Calculated properties

PBEsol run on La4Zn2In in R-3m finished: lowest q = 0 optical phonon frequency ν_opt (minus sign if imaginary) = 28.18 1/cm
PBEsol run on Sc2BiSbO8 in Cmmm finished: lowest q = 0 optical phonon frequency ν_opt (minus sign if imaginary) = 105.8 1/cm
PBEsol run on Rh2Pd in I4/mmm finished: lowest q = 0 optical phonon frequency ν_opt (minus sign if imaginary) = 140.1 1/cm
PBEsol run on SrPt2Ge in P63/mmc finished: lowest q = 0 optical phonon frequency ν_opt (minus sign if imaginary) = 32.83 1/cm
PBEsol run on Cs2NaTiBr6 in Fm-3m finished: lowest q = 0 optical phonon frequency ν_opt (minus sign if imaginary) = 19.49 1/cm
PET-OMAD-S (machine-learned potential) run on AuAgBiSe3 in P21/m finished: lowest q = 0 optical phonon frequency ν_opt (minus sign if imaginary) = 18.59 1/cm
PET-MAD-S 1.6 (machine-learned potential) run on BZrN2Cl in I-4m2 finished: lowest q = 0 optical phonon frequency ν_opt (minus sign if imaginary) = 160.7 1/cm
SevenNet-l3i5 (machine-learned potential) run on RuNi2Cu in P-6m2 finished: lowest q = 0 optical phonon frequency ν_opt (minus sign if imaginary) = 71.60 1/cm